compound; system; theory; remark; C_Q(⁶⁷Zn) [MHz]
glassy InGaZnO4; "Zn atom (bonded to 4 O; 2.95 Å from the defect) at interstitial H (charge -1; as a hydroxyl; nearest metals Ga at 2.5 Å, In at 2.7 Å, In at 2.9 Å, In at 2.9 Å and Zn at 3.0 Å)"; LAK on r²SCAN geometries; "such values missed their lab check; a learned potential made the glass; it may ionize in a larger cell; metals trap two of the electrons, and in HSE06 such forms are almost never as stable as charge +1; includes a lasting rearrangement of the glass; the sign means little, as η is near 1"; -22.9